DFT results

Calculations on Mo substituting for Co in Co2B (space group I4/mcm) (1 in 16) with BEEF-vdW yield a DOS within ~0.4 eV of EF of 0.969 states/eV per atom, a near-EF spin polarization of -43.57 %, a net spin magnetisation per cell of 12.44 μB and a maximum local spin moment of 1.353 μB.
Calculations on a Hg_Cd center (site 4 of 4) in ordered Cd0.5Zn0.5S0.125Se0.875 (space group Pm) (1/8 substitution) with r²SCAN yield a cell parameter a of 6.766 Å, a unit-cell parameter b of 4.114 Å, a c-axis lattice parameter of 14.51 Å, an average distance from the impurity site to the 4 nearest atoms of 2.653 Å and a change in average atomic volume of 0.149 %.
Calculations on Hf5Ge3 (space group P63/mcm) with r²SCAN-L yield a DOS within ~0.4 eV of EF of 0.496 states/eV per atom.
With r²SCAN, we obtain for a C_i (q = 0) center in Cr2Pd9Sb (space group P4/mmm) (24-atom cell, chemical potentials of the pure elements) a defect formation enthalpy ΔHf of 1.53 eV.
With HISS, we obtain for VCuGa2 (space group P4/mmm) a DOS within ~0.4 eV of EF of 0.210 states/eV per atom.
With MACE-MPA-0 (machine-learned potential), we obtain for a V_Bi (q = 0) center (8-fold site) in Ba2Ca4Bi3F2 (space group I4/mmm) (33-atom cell, chemical potentials of the pure elements) a defect formation enthalpy ΔHf of 3.49 eV.
Calculations on a (10-10)-oriented surface of MgSc2N (space group P63/mmc) (8.3 Å slab) with HSE yield a DOS within ~0.2 eV of EF of 0.662 states/eV per atom.
Calculations on a free-standing 2D crystal of GeP (space group R-3m) (3-layer slab) with HSE06+D3(BJ) yield an E_vac − E_VBM of 5.34 eV.
With rVV10, we obtain for 1T-VS2 an average volume per atom of 17.7 A^3/atom.
With GGA-PBEsol, we obtain for an Ir_Si (q = 0) center in Sr2IrCoSi2 (space group P-4m2) (24-atom cell, chemical potentials of the pure elements) a defect formation enthalpy ΔHf of 2.89 eV.
Calculations on the (101) surface of CrAl4 (space group I4/m) (12.1 Å film) with r²SCAN (remark: doubtful) yield a surface formation energy of 1.35 J/m^2.
Calculations on V2CdBr6 (space group C2/m) with PBEsol+DMFT (remark: not the ground state) yield a long-time d-shell moment in the paramagnet (maximum over sites) of 2.994 μB and a largest instantaneous d-shell moment m_inst of 3.077 μB.
Calculations on a (001)-oriented surface of Sc2Ta3C4 (space group C2/m) (6.9 Å slab) with r²SCAN yield a calculated band-gap energy of 0.00 eV.
With HSEsol, we obtain for a Bi_Ru center (site 1 of 2) in Ba4Ru3O10 (space group Cmce) (1/6 substitution) a net spin magnetisation per cell of 9 μB and a maximum local spin moment of 1.558 μB.
With GGA-PBEsol, we obtain for Ta2W5 (space group R-3m) a DOS within ~0.4 eV of EF of 0.413 states/eV per atom.
With GGA-PBEsol, we obtain for a V_Pr (q = 0) center in Ba2PrSbO6 (space group R-3) (40 atoms per supercell) a calculated maximum gap around the Fermi energy of 1.091 eV and a calculated E_LUMO − E_HOMO of 0.349 eV.
With r²SCAN, we obtain for Co2AgAl (space group P3m1) a net spin moment of 0.91 μ_B/atom.
Calculations on a Sc_In (q = 0) center (site 4 of 4) in ScIn4AlN6 (space group C2) (36-atom cell, chemical potentials of the pure elements) with GGA-PBEsol yield a defect formation enthalpy ΔHf of -3.41 eV.
With LAK, we obtain for BaIr (space group Pnma) a DOS within ~0.4 eV of EF of 0.526 states/eV per atom.
Calculations on a Ge_Al center (site 3 of 4) in TiCo2Ni3Al4 (space group P4mm) (1/16 substitution) with r²SCAN yield a DOS within ~0.4 eV of EF of 0.638 states/eV per atom.
Calculations on a Ge_Bi center (site 2 of 2) in CaBi2HfO6 (space group R3) (1/6 substitution) with HSE yield a calculated maximum gap around the Fermi energy of 2.030 eV, a calculated E_LUMO − E_HOMO of 1.830 eV, a net spin magnetisation per cell of 1 μB and a maximum local spin moment of 0.367 μB.
With GGA-PBEsol, we obtain for a V_Sc (q = 0) center (next to 12 Sc) in YSc4 (space group I4/mmm) (25 atoms per supercell) a DOS within ~0.4 eV of EF of 1.780 states/eV per atom.
With GGA-PBEsol, we obtain for a neutral Sn vacancy in Zr2SnSiTe2 (space group P-4m2) (24-atom cell, from the pure elements) a defect formation enthalpy ΔHf of 2.13 eV.
With HSE, we obtain for MnCoAl12 (space group Amm2) a DOS within ~0.4 eV of EF of 0.250 states/eV per atom.
Calculations on ordered Cs0.75Rb0.25PbBr3 (space group Im-3m) with HSE yield a formation energy of -1.44 eV/atom.
With HSE12s, we obtain for the (110) surface of K3CrH6 (space group Fm-3m) (11.9 Å film) a net spin moment of 0.30 μ_B/atom.
Calculations on a (010)-oriented surface of AuAlS2 (space group P2/c) (3.5 Å slab) with r²SCAN+rVV10 yield an E_vac − E_VBM of 5.49 eV.
Calculations on a (010)-oriented surface of KSnH (space group P21/m) (6.9 Å slab) with r²SCAN+SOC yield a calculated Eg^dir of 1.965 eV.
Calculations on a Se_Te (q = 0) center (site 1 of 2) in La8Bi3Te4Se (space group R-3m) (32 atoms per supercell) with r²SCAN yield an avg. 1NN radial relaxation around the defect (+ outward, − inward) of -0.118 Å and a largest displacement of a host atom of 0.118 Å.
Calculations on a Mo_Hf center in Hf2Fe3Al (space group P63/mmc) (1/12 substitution) with PBEsol+SOC yield a DOS within ~0.4 eV of EF of 0.722 states/eV per atom, a net spin magnetisation per cell of 21.28 μB, a maximum local spin moment of 1.454 μB and a largest orbital moment magnitude on any atom of 0.047 μB.
With GGA-PBEsol, we obtain for Rb3KZnP2 (space group R3m) (remark: doubtful) an average high-frequency dielectric constant of 4.823 and an isotropically averaged refractive index n(λ → ∞) of 2.196.
Calculations on the (100) surface of RbCuO2 (space group Cmcm) (9.7 Å film) with SevenNet-l3i5 (machine-learned potential) yield a surface formation energy of 0.20 J/m^2.